Calculated properties

Cd<sub>2</sub>AsCl (P3m1), (11-20) surface plane, film 9.0 angstroms in thickness by DFT (LDA) -> ionization energy 5.4 eV
Bi<sub>4</sub>Sb<sub>2</sub>Te<sub>9</sub> (C2/m), ultrathin sheet, N = 2 layers by PBEsol+D3(BJ) -> ionization energy 4.7 eV
Hf<sub>3</sub>SnSe<sub>2</sub>S<sub>6</sub>, ultrathin sheet by DFT-r2SCAN -> ionization energy 6.6 eV
CsCd<sub>4</sub>P<sub>3</sub> (R-3m), (11-20) surface plane, film 4.3 angstroms in thickness by DFT-r2SCAN -> ionization energy 3.4 eV
In<sub>3</sub>Se<sub>2</sub>S (Cm), ultrathin sheet, N = 2 layers by DFT (LDA) -> ionization energy 5.8 eV
germanium monophosphide (C2/m), ultrathin sheet, N = 3 layers by DFT (LDA) -> ionization energy 5.0 eV
tin(II) oxide (Pmn2<sub>1</sub>), ultrathin sheet, N = 2 layers by r2SCAN+D3(BJ) -> ionization energy 5.4 eV; vs experimental value: SnO (P4/nmm): ionisation energy 4.65 eV (film, p-type, measured in air, photoelectron spectroscopy in air)
hafnium pentatelluride, ultrathin sheet by DFT-HSE06 (remark: doubtful: the k-points may have missed a band edge, or a crossing of bands) -> ionization energy 4.5 eV
Nb2SeS3Br4 (Cm), sheet, 3 layers by r2SCAN+rVV10 -> ionization energy 5.7 eV
Mo<sub>3</sub>SeS<sub>2</sub>Te<sub>3</sub>, ultrathin sheet by WC (remark: doubtful) -> ionization energy 5.5 eV
YScN<sub>2</sub>, (110)-oriented film, thickness ≈ 10 Å, indexed as {100} in the underlying cubic cell, Al substituted for the outermost Y by DFT-HSE06 -> ionization energy 5.2 eV
CdI2-type hafnium(IV) sulfide, ultrathin sheet, layer number N = 1 by PBE0@PBE -> ionization energy 7.2 eV